{"formula": "SrGa2Te4 (strontium gallium telluride)", "sg": "I422", "xc": "r2SCAN meta-GGA", "remark": "doubtful", "total (electronic + ionic) dielectric constant": 13.1}
{"formula": "Fr2LuAgBr6 (francium lutetium silver bromide)", "sg": "Fm-3m", "case": "uniaxial strain ε = -0.75% along [110]", "xc": "r2SCAN meta-GGA", "total (electronic + ionic) dielectric constant": 8.9}